crystal  space group  system  theory  remark  result
tetragonal AlGaP2  P-4m2  -2.4% (110) biaxial strain  DFT-PBEsol  without LO-TO splitting  highest phonon wavenumber at q = 0 (without LO–TO splitting) 459 cm⁻¹
rhombohedral Mg2NBr  R3m  -  DFT-PBEsol  -  average electron effective mass 0.18 m₀
tetragonal Ni6Pt2Fe2CuMn  I4mm  -  AM05  doubtful: it includes the strain energy of another functional's geometry  ΔHf -0.03 eV atom⁻¹
InAl4SbAs4  Imm2  -  MACE-MPA-0 (machine-learned potential)  without LO-TO splitting  highest phonon wavenumber at q = 0 (without LO–TO splitting) 336 cm⁻¹
Eu2FeH6  Fm-3m  -  DFT-HSE06  -  cell volume per atom 10.9 Å3/atom
tetragonal Nb2SrSi2C  P4/mmm  -  SOGGA11  -  B0 114 GPa
Hf2ZnIn  P4/mmm  -  optB88-vdW  -  cell volume per atom 19.7 Å3/atom
monoclinic TiW2Ta2  C2/m  -  r²SCAN+SOC  -  ΔHf -0.01 eV atom⁻¹
tetragonal Na4SSe  P4/mmm  -  WC  -  calculated energy gap 2.15 eV
Hf5ZrC2  C2/m  -  DFT-r2SCAN  -  mean bond length at the Zr site for 2-fold coordination 2.300 angstrom; mean bond length at the Hf site for 2-fold coordination 2.258 angstrom
ScSeF  P4/nmm  -  SCAN0  -  calculated energy gap 2.35 eV
cubic CuAu  Pm-3m  -  DFT-r2SCAN  -  electronic DOS in a window of about ±0.2 eV centered on the Fermi energy 0.274 states/eV per atom; mean Fermi velocity ⟨vF⟩ 13.03 10⁵ m/s